Computed values

SiI2N(C(CH3)(NCH3))(CH3) adsorbed on Si-terminated MnP-type RhSi(011) (axes b < a < c) | rev-vdW-DF2 (remark: some starts fell apart, so it may be short-lived) | r(N–Si) within the adsorbate: 1.89 angstrom | length of the longest Si-I bond within the adsorbed species: 2.90 angstrom
SiH2N(C(CH3)(NCH3))(CH3) on Co/Si-terminated CoSi(100) | rev-vdW-DF2 | r(N–Si) within the adsorbate: 1.97 angstrom | r(Si–H) within the adsorbate: 1.51 angstrom
SiClN(C(CH3)(NCH3))(CH3) adsorbed on Ni/Si-terminated NiSi(010) (axes b < a < c) | rev-vdW-DF2 (remark: some starts fell apart, so it may be short-lived) | r(N–Si) within the adsorbate: 1.76 angstrom | r(Si–Cl) within the adsorbate: 2.12 angstrom
SiIN(C(CH3)(NCH3))(CH3)/δ-Ni2Si(100) (Ni-terminated, cell axes b < a < c) | rev-vdW-DF2 (remark: an adsorbate has partly split) | r(N–Si) within the adsorbate: 1.79 angstrom | r(Si–I) within the adsorbate: 3.04 angstrom
SiH2N(C(CH3)(NCH3))(CH3) adsorbed on Sc/Si-terminated ScSi(010) (axes c < a < b) | rev-vdW-DF2 (remark: the program warned about an electronic state) | r(N–Si) within the adsorbate: 2.00 angstrom | length of the longest Si-H bond within the adsorbed species: 1.58 angstrom
SiH3N(C(CH3)(NCH3))(CH3) adsorbed on Ru/Si-terminated CsCl-type RuSi(110) | rev-vdW-DF2 (remark: some starts fell apart, so it may be short-lived) | r(N–Si) within the adsorbate: 1.85 angstrom | length of the longest Si-H bond within the adsorbed species: 1.85 angstrom